Simulation summary

revPBE predicts that 2H-AsGa (-2.25% uniaxial strain along [11-20], other dimensions held) has a strain energy E$_s$ of 4.354 meV/atom and a σ (uniaxial, tension positive) of -2.571 GPa. PBE+D3(BJ) predicts that SSe$_5$Sn$_3$ (P3m1, trigonal) (-3% uniaxial strain along [0001]) has a strain energy E$_s$ of 2.368 meV/atom and a σ (uniaxial, tension positive) of -0.918 GPa. PBE+D3(BJ) gives Cl$_4$Zr (P2/c, monoclinic) (-1.2% uniaxial strain along [100]) (remark: without LO-TO splitting) a maximum zone-center phonon frequency (no LO-TO splitting) of 397 cm^-1. PBEsol gives Pb$_7$S$_4$Se$_3$ (R$\bar{3}$m, rhombohedral) (R-3m order with 43% unlike pairs) a calculated density of 8.049 g/cm³, a mean nearest-neighbour distance of 2.974 Å, a lattice constant a of 4.230 Å and a c lattice constant of 72.51 Å. PBEsol gives Sc2GaAl2Sb5 (P1) (Cm order with 42% unlike pairs) a mean atomic volume of 31.2 Å³ per atom. MACE-MPA-0 (machine-learned potential) predicts that NbO$_4$V (I$\bar{4}$m2, tetragonal) (-1% biaxial strain in the (001) plane) has a strain energy E$_s$ of 2.018 meV/atom and a mean biaxial stress (tension positive) of -2.464 GPa. PET-OMat-S (machine-learned potential) gives Co$_3$Ni$_3$Pt (R3m, rhombohedral) a K$_0$ of 207 GPa. PBEsol gives Mg$_3$SeTe$_2$ (Imm2, orthorhombic) a lattice constant a of 4.441 Å, a cell length b of 13.32 Å, a c lattice constant of 6.245 Å, a calculated density of 3.660 g/cm³, a mean nearest-neighbour distance of 2.648 Å and a shortest Mg–neighbor distance in the first coordination shell of 2.577 Å. r²SCAN+D3(BJ) gives AlB$_7$N$_8$ (Cm, monoclinic) (at 4 GPa) (remark: doubtful) a hole conductivity effective mass (directional harmonic mean) of 1.075 m₀. PBEsol+D3(BJ) predicts that MgO$_2$Sn (P4/nmm, tetragonal) has a calculated E$_g$^dir of 1.668 eV. PBEsol gives Cu2SnBi (P-6m2) a ρλ figure of merit for c-axis transport of 11.60 10⁻¹⁶ Ω m². PBE predicts that Al$_5$AuW$_2$ (P4/mmm, tetragonal) (at 10 GPa) has a lattice constant a of 3.823 Å, a c lattice constant of 8.105 Å, a calculated density of 9.809 g/cm³, a mean nearest-neighbour distance of 2.703 Å, a shortest Al–neighbor distance in the first coordination shell of 2.703 Å and a maximum distance from Al to its first-shell neighbors of 2.808 Å.